{"compound": "Ru2NbTi", "space_group": "P4/mmm, #123", "method": "MACE-MPA-0 (machine-learned potential)", "cell volume per atom [Å³ per atom]": 15.3}
{"compound": "Al8YK", "space_group": "C2/m, #12", "method": "LDA", "cell volume per atom [Å³ per atom]": 20.2}
{"compound": "ordered Ga0.5Al0.5As0.25P0.75", "space_group": "Fmm2, #42", "method": "GFN1-xTB (tight binding)", "cell volume per atom [Å³ per atom]": 22.0}
{"compound": "Fe2SeTe", "space_group": "Pmmn", "method": "MACE-MPA-0 (machine-learned potential)", "cell volume per atom [Å³ per atom]": 17.3}